monoclinic MnCoBi2O6 (space group C2/c) / r2SCAN+U / theoretical minimum direct band gap: 1.42 eV / theoretical Eg (with SOC): 1.24 eV
monoclinic V4BaO9 (space group P2/c) / r2SCAN+U / theoretical minimum direct band gap: 1.14 eV